tetragonal PdAuSn (#107), (110)-oriented surface, slab thickness = 7.5 Å; HSE12s (remark: doubtful); WF 4.5 eV